{"formula": "ScHgAgI6", "sg": "P312", "xc": "r²SCAN+rVV10", "density [g/cm³]": 5.79, "energy above competing phases [meV/atom]": 30, "cohesive energy [eV/atom]": 2.65}
{"formula": "ZrAsTe", "sg": "P4/nmm", "xc": "r²SCAN+rVV10", "density [g/cm³]": 6.78, "energy above competing phases [meV/atom]": 42, "cohesive energy [eV/atom]": 4.84, "states at Fermi level [per eV per atom]": 0.26}